Simulation summary

hydrogenated amorphous silicon carbide (a-SiC:H, 42 at.% H, Si40C44H60 cell), reaction Si-Si + H2 → Si-H + H-Si of one molecule with one Si-Si bond, at one representative 2.28 Å bond, attacked Si coordinated to 2 C and 2 Si, leaving Si coordinated to 3 C and 1 Si at 103°, 112° and 117° to that bond | PBE0-D3(BJ) on r2SCAN+rVV10 geometries (remark: not checked against measurements; the glass is a bond-switching model) | energy of the molecule beside the bond before it reacts (relative to the free gas and the empty glass): 0.01 eV
hydrogenated amorphous silicon, with 10% H (modelled as H12Si108), reaction Si-Si + H2 → Si-H + H-Si of one molecule with one Si-Si bond, at one 2.43 Å bond picked for a low product, with the attacked Si bonded to 4 Si, and the leaving Si to 4 Si at angles of 62°, 91° and 119° to the bond | r2SCAN on r2SCAN+rVV10 geometries (remark: not checked against measurements; a learned potential made the glass; some cells of the glass have a lower form) | energy of the molecule beside the bond before it reacts (relative to the free gas and the empty glass): 0.31 eV
organosilicate glass (SiCOH) with one methyl group to three Si (modelled as Si30C10O55H30), reaction Si-O + HF → Si-F + H-O of one molecule with one Si-O bond, at one 1.62 Å bond picked as typical, with the attacked Si bonded to 4 O, and the leaving O to 2 Si at an angle of 132° to the bond | PBE0-D3(BJ) on r2SCAN+rVV10 geometries (remark: not checked against measurements; the glass is a bond-switching model) | energy of the molecule beside the bond before it reacts (relative to the free gas and the empty glass): -0.39 eV
hydrogenated amorphous silicon carbonitride (SiCN:H) with 39% H (modelled as Si36N22C28H54), reaction Si-N + HBr → Si-Br + H-N of one molecule with one Si-N bond, at one 1.76 Å bond picked as typical, with the attacked Si bonded to 1 H, 1 N and 2 C, and the leaving N to 3 Si at angles of 106° and 117° to the bond | r2SCAN+rVV10 (remark: not checked against measurements; the glass is a bond-switching model) | energy of the molecule beside the bond before it reacts (relative to the free gas and the empty glass): 0.33 eV
p-OSG (SiCOH) with 2 CH3 per 3 Si (cell composition Si27C18O45H54), reaction Si-CH3 + HCl → Si-Cl + CH4 of one molecule with one Si-CH3 bond, at one 1.84 Å Si–C linkage selected for a low-energy final state, target Si bonded to 3 O and 1 C, leaving C to 3 H and 1 Si, with Si–C–X angles of 110°, 111° and 111° | PBE0-D3(BJ) on r2SCAN+rVV10 geometries (remark: not checked against measurements; the glass is a bond-switching model) | energy of the molecule beside the bond before it reacts (relative to the free gas and the empty glass): -0.43 eV
SiBCN glass (H atomic fraction 8%, model stoichiometry Si28B24N54C8H10), reaction Si-N + H2 → Si-H + H-N of one molecule with one Si-N bond, one typical reaction site, bond length 1.77 Å, first shell of the attacked Si: 4 N, of the leaving N: 1 B and 2 Si at 110° and 130° to the bond | rev-vdW-DF2 on r2SCAN+rVV10 geometries (remark: not checked against measurements; the glass is a bond-switching model; this glass's gap and easiest reactions may be those of defects) | energy of the molecule beside the bond before it reacts (relative to the free gas and the empty glass): -0.19 eV
amorphous Ta2O5, reaction Ta-O + H2O → Ta-OH + H-O of one molecule with one Ta-O bond, at one 1.92 Å bond picked for a low product, with the attacked Ta bonded to 6 O, and the leaving O to 2 Ta at an angle of 143° to the bond | rev-vdW-DF2 on r2SCAN+rVV10 geometries (remark: not checked against measurements; a learned potential made the glass; other bonds change too; the search is unsure in glasses with a metal) | energy of the molecule beside the bond before it reacts (relative to the free gas and the empty glass): -0.74 eV
a-HfSiO4, reaction Hf-O + H2 → Hf-H + H-O of one molecule with one Hf-O bond, one bond selected for low ETS, r = 2.1 Å, CN(attacked Hf) = 5 O, CN(leaving O) = 3 Hf, θ(Hf–O–Hf) = 97° and 108° relative to the bond | r2SCAN on r2SCAN+rVV10 geometries (remark: not checked against measurements; a learned potential made the glass; the search is unsure in glasses with a metal) | energy of the molecule beside the bond before it reacts (relative to the free gas and the empty glass): 0.05 eV